harmonic transition-state theory on rev-vdW-DF2 run on reaction RhCp(CO)2* + O* → Rh(cyclo[CCHCHCHCH])(CO)2* + OH* on Rh(211) (remark: this method missed its lab check on barriers; a bond is so stretched that an adsorbate may be little more than its pieces; the barrier may be far too high, as the path may not begin at the reactant's lowest pose) finished: log₁₀(k1/s⁻¹), forward step, per site with θ = 1 for each adsorbed reactant, T = 200 °C = -1.4, log₁₀(k1/s⁻¹), forward step, per site with θ = 1 for each adsorbed reactant, T = 300 °C = 1.1, log₁₀(k1/s⁻¹), forward step, per site with θ = 1 for each adsorbed reactant, T = 400 °C = 2.9
harmonic transition-state theory on optB88-vdW//rev-vdW-DF2 run on decomposition of surface-bound CH3CH(CH2)OH to surface-bound CH3C(CH2)OH and hydrogen adatom on Ru(0001) (remark: the same calculation in rev-vdW-DF2 missed its lab check on barriers) finished: log10 k_fwd (s⁻¹) at 200 °C = 8.5, log10 k_fwd (s⁻¹) at 300 °C = 9.3, log10 k_fwd (s⁻¹) at 400 °C = 9.8, log10 of the site-normalized backward rate constant in s⁻¹ at unit coverages, 300 °C = 5.5